Crystal & Space group & Theory & Remark & ΔE relative to the ZB phase [meV per atom] \\
\hline
wurtzite BN & - & LDA & doubtful: it includes the strain energy of another functional's geometry & 17.96 \\
B1 ZnS & - & LDA (VWN) & doubtful: it includes the strain energy of another functional's geometry & 273.0 \\
B1 CdSe & - & r²SCAN & - & 106.6 \\
CdS & P63/mmc & LDA & doubtful: it includes the strain energy of another functional's geometry & 121.3 \\
rock-salt BP & - & GGA-PBE & doubtful: it includes the strain energy of another functional's geometry & 1093 \\
wurtzite ZnSe & P63mc & Stillinger-Weber (force field) & - & 0.00 \\
hexagonal mercury sulfide (HgS) & P6$_{3}$/mmc, no. 194 & LAK & doubtful: it includes the strain energy of another functional's geometry & 298.2 \\